harmonic transition-state theory on RPBE//rev-vdW-DF2 gives the reaction Ru(CH2CHCHCH2)(PhEt)* + O* → Ru(cyclo[C(CHCH3)CHCHCHCHCH])(CH2CHCHCH2)* + OH* on Ru(0001) (PhEt: ethylbenzene) (remark: a bond is so stretched that an adsorbate may be little more than its pieces; the barrier may be too low, as DFT didn't follow the whole path; the barrier may be far too high, as the path may not begin at the reactant's lowest pose) a 200 °C forward rate constant per site at unit coverages, log10(k/s⁻¹) of -5.4, a 300 °C forward rate constant per site at unit coverages, log10(k/s⁻¹) of -2.3 and a 400 °C forward rate constant per site at unit coverages, log10(k/s⁻¹) of -0.1.
harmonic transition-state theory on RPBE//rev-vdW-DF2 gives CH3OH* + Cl* → CH3O* + HCl* over Mo(110) at an Cl precoverage of 5.3 per nm² (1.12 nm² cell) (remark: the layer rearranges into a higher form than its reference, and a lower one may exist) a 200 °C forward rate constant per site at unit coverages, log10(k/s⁻¹) of 4.3, a 300 °C forward rate constant per site at unit coverages, log10(k/s⁻¹) of 5.9 and a 400 °C forward rate constant per site at unit coverages, log10(k/s⁻¹) of 7.1.
harmonic transition-state theory on rev-vdW-DF2 predicts that CHCCHCHCHC(ads) → CHCHCHC(ads) + CHC(ads) on NiSi(010) (Ni–Si termination, axis order b < a < c) (remark: this method missed its lab check on barriers; the surface itself rearranges; a much lower path may exist) has a log10(k_f/s⁻¹) at 200 °C of -8.5, a log10(k_f/s⁻¹) at 300 °C of -4.7, a log10(k_f/s⁻¹) at 400 °C of -2.0 and a log₁₀(k_−1/s⁻¹), reverse step, per site with θ = 1 for each reacting adsorbate, T = 300 °C of 0.1.
harmonic transition-state theory on optB88-vdW//rev-vdW-DF2 predicts that the Rh(CH2CHCH2)3 + O → Rh(CH2CHCH2)2(CH2CHCH) + OH reaction with all species adsorbed on Rh(100) (remark: the same calculation in rev-vdW-DF2 missed its lab check on barriers; a bond is so stretched that an adsorbate may be little more than its pieces; the barrier may be far too high, as the path may not begin at the reactant's lowest pose) has a 200 °C forward rate constant per site at unit coverages, log10(k/s⁻¹) of 3.5, a 300 °C forward rate constant per site at unit coverages, log10(k/s⁻¹) of 5.0, a 400 °C forward rate constant per site at unit coverages, log10(k/s⁻¹) of 6.1 and a log₁₀(k_−1/s⁻¹), reverse step, per site with θ = 1 for each reacting adsorbate, T = 300 °C of 0.9.
harmonic transition-state theory on RPBE//rev-vdW-DF2 gives NH3* + Cl* → NH2* + HCl* over Si/Ti-terminated C54-TiSi2(131), axes labelled so that a < b < c (remark: freeing the products takes more than this barrier; a reactant or product has no intact minimum) a 200 °C forward rate constant per site at unit coverages, log10(k/s⁻¹) of -11.8, a 300 °C forward rate constant per site at unit coverages, log10(k/s⁻¹) of -7.7 and a 400 °C forward rate constant per site at unit coverages, log10(k/s⁻¹) of -4.7.
harmonic transition-state theory on optB88-vdW//rev-vdW-DF2 gives Ir(CH2CHCH2)3* dissociation to Ir(CH2CHCH2)2(CH2CCH2)* + H* on CH3C/Ir(111) with 5.0 CH3C species/nm² (1.61 nm² cell) (remark: the same calculation in rev-vdW-DF2 missed its lab check on clean surfaces' barriers; the barrier may be too low, as DFT didn't follow the whole path) a log10(k_f/s⁻¹) at 200 °C of 10.0, a log10(k_f/s⁻¹) at 300 °C of 10.5, a log10(k_f/s⁻¹) at 400 °C of 11.0 and a log₁₀(k_−1/s⁻¹), reverse step, per site with θ = 1 for each reacting adsorbate, T = 300 °C of -3.0.
harmonic transition-state theory on rev-vdW-DF2 gives the surface step Si3H8(ads) → SiH3SiH2(ads) + SiH3(ads) on Co/Si-terminated CoSi(100) with a preadsorbed Cp coverage of 1.9 nm⁻² (1.56 nm² cell) (remark: this method missed its lab check on clean surfaces' barriers; an adsorbate has partly split; an adsorbed state may be short-lived; it may split as it lands) a log10(k_f/s⁻¹) at 200 °C of 8.8, a log10(k_f/s⁻¹) at 300 °C of 9.5 and a log10(k_f/s⁻¹) at 400 °C of 10.1.
harmonic transition-state theory on RPBE//rev-vdW-DF2 gives the reaction Ru(Me-amd)2(CO)2* → Ru(Me-amd)2(CO)* + CO* on Al-terminated RuAl(100) precovered with 2.5 CH3 per nm² (1.61 nm² cell, Me-amd: N,N'-dimethylacetamidinate) (remark: the barrier may be far too high, as the path may not begin at the reactant's lowest pose; the saddle has no imaginary mode on a rigid slab; DFT didn't follow the whole path; may be too fast, as any rise to the separated fragments isn't counted) a log10(k_f/s⁻¹) at 200 °C of -3.4, a log10(k_f/s⁻¹) at 300 °C of -0.6 and a log10(k_f/s⁻¹) at 400 °C of 1.3.
harmonic transition-state theory on RPBE//rev-vdW-DF2 gives the reaction Zn(C2H5)* → Zn* + C2H5* on Pt(111) (remark: no saddle, as the path falls straight to the products) a log10(k_f/s⁻¹) at 200 °C of 4.8, a log10(k_f/s⁻¹) at 300 °C of 5.8, a log10(k_f/s⁻¹) at 400 °C of 6.6 and a log₁₀(k_−1/s⁻¹), reverse step, per site with θ = 1 for each reacting adsorbate, T = 300 °C of 7.6.
harmonic transition-state theory on RPBE//rev-vdW-DF2 gives bond scission in N(CH3)2* forming CH3NCH2* + H* on Al-terminated θ-CuAl2(001) after preadsorption of 13.7 O atoms nm⁻² (1.46 nm² cell) (remark: the surface itself rearranges; the layer rearranges into a lower form than its reference; the layer has a lower arrangement that the search missed; the barrier may be too high, as the path starts above the reactants' lowest state; counts from the reactant's rearranged layer; the top may be too high, as its layer is in a higher form than the reactant's; may include a further rebuilding of the surface) a log10(k_f/s⁻¹) at 200 °C of -9.3, a log10(k_f/s⁻¹) at 300 °C of -5.3 and a log10(k_f/s⁻¹) at 400 °C of -2.5.
harmonic transition-state theory on RPBE//rev-vdW-DF2 predicts that CH2* dissociating to CH* + H* on Al/Cu-terminated η2-CuAl(001) (b < c < a) has a log10(k_f/s⁻¹) at 200 °C of -4.0, a log10(k_f/s⁻¹) at 300 °C of -1.0, a log10(k_f/s⁻¹) at 400 °C of 1.2 and a log₁₀(k_−1/s⁻¹), reverse step, per site with θ = 1 for each reacting adsorbate, T = 300 °C of 3.0.
harmonic transition-state theory on optB88-vdW//rev-vdW-DF2 predicts that cleavage of hydrogen from surface-bound AlH2, with AlH and H both staying adsorbed, on Ni2Al3(10-11) terminated by aluminum (remark: the same calculation in rev-vdW-DF2 missed its lab check on barriers) has a log10(k_f/s⁻¹) at 200 °C of 11.5, a log10(k_f/s⁻¹) at 300 °C of 11.8, a log10(k_f/s⁻¹) at 400 °C of 12.1 and a log₁₀(k_−1/s⁻¹), reverse step, per site with θ = 1 for each reacting adsorbate, T = 300 °C of 9.3.
harmonic transition-state theory on RPBE//rev-vdW-DF2 predicts that the reaction SiCl3OH* → SiCl2OH* + Cl* on Si-terminated Mo3Si(110) precovered with 11.8 O per nm² (1.35 nm² cell) (remark: the surface itself rearranges; it may split as it lands; the layer has a lower arrangement that the search missed; the reactant is unbound in this method, so this means little) has a log10(k_f/s⁻¹) at 200 °C of -1.0, a log10(k_f/s⁻¹) at 300 °C of 1.5 and a log10(k_f/s⁻¹) at 400 °C of 3.2.
harmonic transition-state theory on RPBE//rev-vdW-DF2 predicts that the reaction SiH3Cl* → SiH3* + Cl* on Si-terminated MnP-type RhSi(011) (axes b < a < c) precovered with 4.4 CH2CHCH2 per nm² (1.58 nm² cell) (remark: an adsorbed state may be short-lived; the layer rearranges into a higher form than its reference, and a lower one may exist; the path may rise further; only an estimate, as no saddle converged; the reactant is unbound in this method, so this means little) has a log10(k_f/s⁻¹) at 200 °C of -10.9, a log10(k_f/s⁻¹) at 300 °C of -7.0 and a log10(k_f/s⁻¹) at 400 °C of -4.3.
harmonic transition-state theory on RPBE//rev-vdW-DF2 gives the reaction SiHCl3* → SiCl3* + H* on Si-terminated PtSi(011) (axes b < a < c) precovered with 3.8 CH2CHCH2 per nm² (1.58 nm² cell) (remark: the barrier may be too high, as the path starts above the reactants' lowest state; may be too fast, as any rise to the separated fragments isn't counted; the reactant is unbound in this method, so this means little) a log10(k_f/s⁻¹) at 200 °C of -1.2, a log10(k_f/s⁻¹) at 300 °C of 1.1 and a log10(k_f/s⁻¹) at 400 °C of 2.8.
harmonic transition-state theory on optB88-vdW//rev-vdW-DF2 gives the reaction MoOI3* → MoI3* + O* on Mo/Si-terminated tetragonal MoSi2(110) (remark: the same calculation in rev-vdW-DF2 missed its lab check on barriers; the barrier may be far too high, as the top wasn't joined to the reactant; no saddle, as the path falls straight to the products) a log10(k_f/s⁻¹) at 200 °C of 4.1, a log10(k_f/s⁻¹) at 300 °C of 5.5, a log10(k_f/s⁻¹) at 400 °C of 6.5 and a log₁₀(k_−1/s⁻¹), reverse step, per site with θ = 1 for each reacting adsorbate, T = 300 °C of 7.4.
harmonic transition-state theory on optB88-vdW//rev-vdW-DF2 gives the reaction AlH(EtCp)* → AlH* + (EtCp)* on Al/Ir-terminated IrAl(110) (remark: the same calculation in rev-vdW-DF2 missed its lab check on barriers; an adsorbate's ring lies on the surface, and has nearly left its metal) a log10(k_f/s⁻¹) at 200 °C of 9.8, a log10(k_f/s⁻¹) at 300 °C of 10.5 and a log10(k_f/s⁻¹) at 400 °C of 10.9.
harmonic transition-state theory on optB88-vdW//rev-vdW-DF2 predicts that the decomposition of adsorbed Ni(CH3C(CH2)CH3) to an adsorbed Ni atom and adsorbed CH3C(CH2)CH3 on the Al-terminated (100) surface of NiAl (remark: the same calculation in rev-vdW-DF2 missed its lab check on barriers; the barrier may be too low, as DFT didn't follow the whole path) has a log10(k_f/s⁻¹) at 200 °C of 5.2, a log10(k_f/s⁻¹) at 300 °C of 6.4, a log10(k_f/s⁻¹) at 400 °C of 7.3 and a log₁₀(k_−1/s⁻¹), reverse step, per site with θ = 1 for each reacting adsorbate, T = 300 °C of 5.4.
harmonic transition-state theory on rev-vdW-DF2 predicts that Zr(CH3)* → Zr(CH2)* + H* on the Al-terminated D0₂₃ ZrAl3(110) surface (remark: this method missed its lab check on barriers; the barrier may be too low, as DFT didn't follow the whole path) has a log10(k_f/s⁻¹) at 200 °C of 3.3, a log10(k_f/s⁻¹) at 300 °C of 4.6, a log10(k_f/s⁻¹) at 400 °C of 5.5 and a log₁₀(k_−1/s⁻¹), reverse step, per site with θ = 1 for each reacting adsorbate, T = 300 °C of 7.2.
harmonic transition-state theory on RPBE//rev-vdW-DF2 predicts that the reaction Ta(CH3)NCl2* → Ta(CH3)Cl2* + N* on N-terminated ε-TaN(10-11) (remark: the saddle has no imaginary mode on a rigid slab) has a log10(k_f/s⁻¹) at 200 °C of -1.1, a log10(k_f/s⁻¹) at 300 °C of 1.1, a log10(k_f/s⁻¹) at 400 °C of 2.7 and a log₁₀(k_−1/s⁻¹), reverse step, per site with θ = 1 for each reacting adsorbate, T = 300 °C of 7.6.
harmonic transition-state theory on r2SCAN+rVV10//rev-vdW-DF2 gives N2H4* + Br* → NH2NH* + HBr* on the Mo/N-terminated β-Mo2N(001) surface (remark: the same calculation in rev-vdW-DF2 missed its lab check on barriers; a lower minimum lies just before the saddle; no saddle, and the path may rise further) a 200 °C forward rate constant per site at unit coverages, log10(k/s⁻¹) of -4.7, a 300 °C forward rate constant per site at unit coverages, log10(k/s⁻¹) of -1.5 and a 400 °C forward rate constant per site at unit coverages, log10(k/s⁻¹) of 0.9.
harmonic transition-state theory on RPBE//rev-vdW-DF2 predicts that the SiH2CH3–H bond-breaking step SiH3CH3* → SiH2CH3* + H* on Si-terminated NiSi2(111) with 5.2 CH2CHCH2 nm⁻² preadsorbed (1.15 nm² cell) (remark: the surface itself rearranges; the layer has a lower arrangement that the search missed; the search may have missed a lower arrangement of the layer; the reactant is unbound in this method, so this means little) has a log10(k_f/s⁻¹) at 200 °C of -12.0, a log10(k_f/s⁻¹) at 300 °C of -8.1 and a log10(k_f/s⁻¹) at 400 °C of -5.3.
harmonic transition-state theory on r2SCAN+rVV10//rev-vdW-DF2 predicts that Co(CO)3(NO)* → Co(CO)2(NO)* + CO* on H-precovered, Si-terminated CoSi2(111) (8.1 H/nm²) (1.12 nm² cell) (remark: the same calculation in rev-vdW-DF2 missed its lab check on clean surfaces' barriers; the layer rearranges into a lower form than its reference; counts from the reactant's rearranged layer; the top may be too high, as its layer is in a higher form than the reactant's; may be too fast, as any rise to the separated fragments isn't counted) has a log10(k_f/s⁻¹) at 200 °C of 6.6, a log10(k_f/s⁻¹) at 300 °C of 7.5 and a log10(k_f/s⁻¹) at 400 °C of 8.1.
harmonic transition-state theory on RPBE//rev-vdW-DF2 predicts that the reaction AlCpCl* → AlCl* + (Cp)* on Al/Co-terminated CoAl(110) (remark: an adsorbate's ring lies on the surface, and has nearly left its metal) has a log10(k_f/s⁻¹) at 200 °C of 9.7, a log10(k_f/s⁻¹) at 300 °C of 10.4 and a log10(k_f/s⁻¹) at 400 °C of 10.8.